Calculated properties

Compound  Space group  Functional  Remark  Result  experiment
LiEuBi  Pnma, #62  DFT-r2SCAN  -  net magnetic moment 2.33 μB per atom  -
U2BN  P-3m1, #164  DFT-r2SCAN  -  net magnetic moment 0.00 μB per atom  -
LaRh2Ga3  P6/mmm, #191  DFT-PBE  -  net magnetic moment 0.00 μB per atom  -
Cs2HgFeCl6  Fm-3m  r2SCAN+rVV10  -  volume 27.8 Å³ per atom  -
PrBi7  P4/nmm  DFT-r2SCAN  4f moments left out  net magnetic moment 0.00 μB per atom  -
NaCu2SbS4  I-42m, #121  DFT-HSE06  -  calculated band gap 1.39 eV  -
lithium tetrafluoroaluminate  P21/c, #14  DFT-r2SCAN  -  net magnetic moment 0.00 μB per atom  -
La2Mn3N4  P-1, #2  DFT-r2SCAN  -  calculated band gap 0.45 eV  -
HfIrBe  P63/mmc  DFT-r2SCAN  -  net magnetic moment 0.00 μB per atom  -
LiMnF4  P21/c, #14  spin-polarised G0W0 from HSE06  -  margin from the conduction edge up to the lowest empty d level by G0W0 from HSE06 0.00 eV  -
In4Ga2Bi3  R-3m, #166  DFT-r2SCAN  -  density 8.37 g/cm³; cohesive energy 2.41 eV/atom; states at Fermi level 0.385 per eV per atom  -
LiWOF2  P1, #1  r2SCAN+rVV10  -  volume 10.8 Å³ per atom  -
chromium monotelluride  P-3m1, #164  r2SCAN+rVV10  -  density 5.13 g/cm³; cohesive energy 3.31 eV/atom; states at Fermi level 0.417 per eV per atom  -
Mn3Cu3GeAs2  P4/nmm, #129  DFT-r2SCAN  -  largest atomic moment 3.93 μB; magnetisation 0.00 T; size of the spin polarisation at Fermi level 0.0 %; lead of parallel spins over the best other order -142 meV per magnetic atom  -
GdIr  Pm-3m, #221  DFT-r2SCAN  -  bulk modulus 130 GPa  -
MgMn2Sb2  P-3m1, #164  DFT-r2SCAN  -  volume 24.1 Å³ per atom  -
ScMoFeB2  Cmmm  DFT-r2SCAN  -  density 6.47 g/cm³; cohesive energy 5.78 eV/atom; states at Fermi level 0.418 per eV per atom  -
Tl2CdO4  Fd-3m, #227  DFT-r2SCAN  -  density 9.11 g/cm³; cohesive energy 3.28 eV/atom; states at Fermi level 0.008 per eV per atom  -
ordered NaI0.5Cl0.5  P3m1, #156  DFT-r2SCAN  -  net magnetic moment 0.00 μB per atom  -
ZnAlAsTe  Cm  r2SCANh  -  formation energy -0.60 eV per atom  -
tetragonal barium peroxide  -  r2SCAN+rVV10  -  calculated least direct gap 2.63 eV  -
rock-salt barium sulfide  Fm-3m, #225  DFT-r2SCAN  -  electronic permittivity by r2SCAN 4.41  electronic permittivity 4.5 (rock-salt)
β-ferric molybdate  -  a learned potential, quasi-harmonic to first order, on a structure that the potential relaxed and DFT didn't  -  thermal expansion along c at 300 K by a learned potential -5.8 10⁻⁶/K  linear thermal expansion coefficient -14.82 10⁻⁶/K (orthorhombic, above the phase transition, bulk dilatometric value, thermodilatometry)
lithium triborate  P21, #4  DFT-PBE  -  density 2.95 g/cm³; energy above competing phases 174 meV/atom; cohesive energy 6.24 eV/atom  LiB3O5 (Pna21): density 2.47 g/cm³ (single crystal)